## a single Au adatom on Si(111), with one Cl on each top Si atom
rev-vdW-DF2 results
remark: the same calculation in r2SCAN+rVV10 missed its lab check on barriers; the adatom is metastable, as it's lower once it enters or rearranges the surface
activation energy for adatom hopping along the easiest direction: 0.238 eV

## single cobalt adatom on Al(111) whose surface layer is a quarter Mo
RPBE results
remark: not checked against measurements; the adatom is metastable, as it's lower once it enters or rearranges the surface; the adatom is partly embedded, or the surface buckles under it; functionals disagree on its spin; the added element's arrangement is assumed
activation energy for adatom hopping along the easiest direction: 0.962 eV
energy barrier for the exchange mechanism with a surface atom: 0.263 eV